First-principles data

## Hf2Mn2CSi2 in I4/mmm
PBEsol results
ρ: 9.530 g cm⁻³
mean nearest-neighbor separation: 2.163 angstrom
lattice constant a: 3.748 angstrom
length of lattice vector c: 13.28 angstrom
average distance from the Hf site to its first coordination shell: 2.290 angstrom